First-principles data

crystal & case & method & remark & mean bond length in cation layer 1 (counted from the face with the higher vacuum level) [Å] & mean bond length in cation layer 2 (counted from the face with the higher vacuum level) [Å] & mean bond length in cation layer 3 (counted from the face with the higher vacuum level) [Å] & mean bond length in cation layer 4 (counted from the face with the higher vacuum level) [Å] & mean bond length in cation layer 5 (counted from the face with the higher vacuum level) [Å] \\
\hline
a free-standing (111) film of 5 cation layers cut from cubic P-43m HfO2 & in-plane lattice relaxed, with areas as cut, bare, held to its symmetry & r²SCAN+rVV10 & not checked against measurements; keeps its phase only while its symmetry is held & 2.152 & 2.145 & 2.147 & 2.144 & 2.160 \\